{"formula": "strontium vanadium oxide SrVO3", "sg": "#11", "case": "Nb dopant on a vanadium site, 1/6 substitution", "xc": "PBEsol", "calculated widest gap in the density of states around EF [eV]": 2.622, "calculated HOMO-LUMO gap [eV]": 0.000}
{"formula": "Sn3SiS4Te4", "sg": "#1", "xc": "r2SCAN+D3(BJ)", "formation enthalpy [eV atom⁻¹]": -0.3}
{"formula": "ZnPS3", "sg": "R-3", "xc": "BEEF-vdW", "formation enthalpy [eV atom⁻¹]": -0.5}
{"formula": "cubic CaSiO3 perovskite", "sg": "#221", "case": "Hf dopant on a Ca site, 1/8 substitution", "xc": "r2SCAN", "calculated widest gap in the density of states around EF [eV]": 4.707, "calculated HOMO-LUMO gap [eV]": 0.000}
{"formula": "La5Sn2Ge", "sg": "Pbam", "xc": "r2SCAN", "formation enthalpy [eV atom⁻¹]": -0.8}
{"formula": "lanthanum titanium nitride La3Ti2N6", "sg": "#139", "xc": "r2SCAN+SOC", "remark": "doubtful: it includes the strain energy of another functional's geometry", "formation enthalpy [eV atom⁻¹]": -1.6}
{"formula": "zinc-blende MgSe", "case": "Ti dopant on a Mg site, 1/27 substitution", "xc": "HSE06", "calculated widest gap in the density of states around EF [eV]": 1.853, "calculated HOMO-LUMO gap [eV]": 1.777, "total spin moment per cell [μ_B]": 2, "max. atomic spin moment ms [μ_B]": 1.617, "experimental value": "undoped MgSe (zincblende, F-43m): band gap 4.0 eV"}
{"formula": "niobium rhodium antimonide NbRhSb", "sg": "#216", "xc": "PBEsol+DMFT", "largest persistent d-electron local moment in the paramagnet [μ_B]": 0.381, "largest instantaneous d-shell magnetic moment [μ_B]": 1.791, "quasiparticle mass renormalisation": 1.198}
{"formula": "intermetallic Pd2AuAl", "sg": "#123", "case": "Li dopant on a Pd site, 1/16 substitution", "xc": "r2SCAN+SOC", "electronic DOS in a window of about ±0.4 eV centered on the Fermi energy [states/eV per atom]": 0.313}
{"formula": "RbScGeBr6", "sg": "#149", "case": "(11-20) slab, 3.5 Å thick film", "xc": "r2SCAN", "calculated band gap [eV]": 3.1}
{"formula": "barium copper bismuth selenide BaCuBiSe3", "sg": "#11", "case": "(010) slab, 4.2 Å thick film", "xc": "r2SCAN", "electron affinity χ [eV]": 2.9}
{"formula": "magnesium gallium nitride Mg6Ga2N", "sg": "#225", "xc": "PET-OMAD-S (machine-learned potential)", "lowest Γ-point phonon frequency excluding acoustic modes (imaginary reported as negative) [cm^-1]": 79.32}
{"formula": "Ag2MnSiS4", "sg": "#121", "xc": "PBEsol", "elastic stiffness constant C33 [GPa]": 92.19, "elastic stiffness constant C44 [GPa]": 20.96, "frequency of the highest optical mode at Γ in the computed cell [cm^-1]": 483.1, "max. atomic spin moment ms [μ_B]": 4.124, "isotropic Poisson ratio (VRH)": 0.385, "longitudinal wave speed cL in a polycrystal [km s⁻¹]": 4.669}
{"formula": "intermetallic SrGa3Al4", "sg": "#123", "case": "Si dopant on an Al site, 1/16 substitution", "xc": "HSE06", "remark": "doubtful", "substitution energy [eV]": 0.7}
{"formula": "In7P3As4", "sg": "#160", "xc": "LDA", "calculated HOMO-LUMO gap [eV]": 0.000}
{"formula": "La3Ta2N6", "sg": "I4/mmm", "case": "(101) surface, 4.0 Å film", "xc": "PBEsol", "electron work function [eV]": 2.3}
{"formula": "GdTe3", "sg": "Cmcm", "case": "sheet, 2 layers", "xc": "HSE06+D3(BJ)", "remark": "doubtful: this k-mesh is coarse for a metal", "electron work function [eV]": 5.1}
{"formula": "intermetallic Nb2PtGa3", "sg": "#194", "case": "neutral Nb monovacancy, calculated in a cell of 36 atoms", "xc": "PBEsol", "electronic DOS in a window of about ±0.4 eV centered on the Fermi energy [states/eV per atom]": 0.446}
{"formula": "cerium manganese copper oxide CeMn4Cu3O12", "sg": "#204", "case": "Li dopant on a Cu site, 1/6 substitution", "xc": "PBEsol", "unit-cell edge length a [Å]": 7.191, "⟨dNN⟩ (dopant site, 4-fold coordination) [Å]": 1.993, "relative change in mean atomic volume [%]": -0.797}
{"formula": "Ga3Al4P6As", "sg": "#160", "case": "neutral Ga antisite on the Al site (site 3 of 4), 56-atom cell, μi = μi(pure element)", "xc": "r2SCAN+rVV10", "E_form [eV]": 0.5}
{"formula": "SrNiSi", "sg": "P213", "case": "(110) surface, 8.8 Å film", "xc": "LDA", "electronic DOS in a window of about ±0.2 eV centered on the Fermi energy [states/eV per atom]": 0.475}
{"formula": "RbInPo", "sg": "#63", "case": "(001) slab, 8.3 Å thick film", "xc": "TM", "remark": "doubtful: it includes the strain energy of another functional's geometry", "E_surf [J/m2]": 0.3}
{"formula": "La6Sc3PdIr11Sb9", "sg": "#21", "xc": "optPBE-vdW", "electronic DOS in a window of about ±0.4 eV centered on the Fermi energy [states/eV per atom]": 0.665}
{"formula": "Sr2YCu3O6", "sg": "P4/mmm", "xc": "PBEsol", "formation enthalpy [eV atom⁻¹]": -2.0}